Mg3Y3IrCuZn (P3), neutral C interstitial, 27-atom cell, from the pure elements by r2SCAN -> defect formation energy 0.57 eV
MgLa2Pd2 (P4/mbm), neutral Mg vacancy, 30-atom cell, from the pure elements by PBEsol -> defect formation energy 1.48 eV